crystal & system & method & remark & rhodium-carbon distance in the activated complex (bond being broken) [Å] & absolute value of the transition-state imaginary frequency, frozen slab [1/cm] & transition-state net Bader charge of the adsorbate [e] & zero-point energy contribution to the forward activation barrier [eV] \\
\hline
reaction Rh(acac)(cod)* → Rh(acac)* + cod* on Rh(111) precovered with 0.6 acac per nm² & 1.57 nm² cell, acac: acetylacetonate, cod: 1,5-cyclooctadiene & rev-vdW-DF2 & DFT didn't follow the whole path & 3.22 & 32 & -0.07 & -0.09 \\